First-principles data

Q: What does hybrid DFT (HSE06) give for ScCuSrSe3 [Pnma]?
A: The computed least direct gap is 1.46 eV and the computed band gap with spin-orbit coupling is 1.44 eV.

Q: What does r2SCAN+rVV10 give for Cd3Rb4Br10 [I4/mmm]?
A: The computed least direct gap is 2.36 eV.

Task: estimate the hybrid DFT (HSE06) result for Rb2Na3H5 [C2/m].
Answer: computed least direct gap 4.18 eV and computed band gap with spin-orbit coupling 4.18 eV

Task: estimate the hybrid DFT (HSE06) result for PbPtS2O8 [C2/m].
Answer: computed least direct gap 3.77 eV, computed band gap with spin-orbit coupling 3.63 eV and computed least direct gap with spin-orbit coupling 3.66 eV

Task: estimate the hybrid DFT (HSE06) result for C6H2O2Br4 [P21/c].
Answer: computed least direct gap 3.85 eV and computed band gap with spin-orbit coupling 3.65 eV

Q: What does GW (G₀W₀@r2SCAN) give for AlInZnTe4 [I-4]?
A: The computed least direct gap is 2.24 eV, the quasiparticle weight at valence top is 0.78, the quasiparticle weight at conduction bottom is 0.79, the computed band gap with spin-orbit coupling is 1.95 eV and the computed least direct gap with spin-orbit coupling is 1.98 eV.

Q: What does r2SCAN+rVV10 give for C2H6OS [P21/c]?
A: The computed least direct gap is 4.55 eV.

Q: What does GW (G₀W₀@r2SCAN) give for IOF3 [P212121]?
A: The computed least direct gap is 6.40 eV, the quasiparticle weight at valence top is 0.79, the quasiparticle weight at conduction bottom is 0.82, the computed band gap with spin-orbit coupling is 6.02 eV and the computed least direct gap with spin-orbit coupling is 6.08 eV.